formula	space group	method	formation enthalpy [eV per atom]
Nb₄V₂Mo₃	P3̄m1	PET-OMAD-S (machine-learned potential)	-0.06